DFT results

Formula	Symmetry	Case	Functional	net magnetic moment μ [μB per atom]
FeGeSi	Ima2	spins alternating (110) planes	DFT-PBEsol	0.00
tetragonal MnHg2S3	I-4m2	under biaxial strain of +1.5% in the (100) plane, other dimensions fixed	DFT-PBEsol	0.00